Computed values

[r2SCAN meta-GGA] SrSi7N10 in Pc: largest Pockels coefficient = 2.22 pm/V, largest n3r = 17.5 pm/V, largest n3r over the permittivity along the field = 0.74 pm/V